DFT results

| Compound | Symmetry | Method | Remark | ΔE$_{mix}$ vs. P1 In$_5$SnSb$_3$Te and P1 In$_5$SnBi$_3$Te [meV atom⁻¹] |
|---|---|---|---|---|
| Bi$_2$SnIn$_5$SbTe | P1 | r²SCANh | doubtful: it includes the strain energy of another functional's geometry | 1.626 |